DFT (r2SCAN) gives NiTeO4 (space group P21/c) (start: r²SCAN) an energy gap E_g of the r²SCAN calculation used as input to G₀W₀ of 1.08 eV.